Computed values

According to LDA, titanium-doped ZrO$_{2}$ in the polar Pca2_1 phase, Ti on 6.25% of cation sites (biaxially strained (+1%) (111) film, single Zr$_{30}$Ti$_{2}$O$_{64}$ SQS, coherent polarization reversal, O-crossing path through Pbcm (cation planes traversed)) (remark: not checked against measurements) has a ferroelectric switching energy barrier of 132.1 meV per formula unit, a total energy change on polarization reversal with the dopant configuration frozen of 1.9 meV per formula unit and a P$_{s}$ = ΔP/2 along the c axis of 68.7 μC cm⁻².